{"formula": "VPd12Ga3", "sg": "P4/mmm, no. 123", "xc": "r2SCAN meta-GGA", "number of 3d electrons per vanadium atom in filled states": 3.6, "barycentre of the filled part of the V 3d band referenced to the Fermi energy [eV]": -2.07, "number of 4d electrons per palladium atom in filled states": 9.3, "barycentre of the filled part of the Pd 4d band referenced to the Fermi energy [eV]": -2.83, "number of 4s electrons per gallium atom in filled states": 1.2, "barycentre of the filled part of the Ga 4s band referenced to the Fermi energy [eV]": -6.38}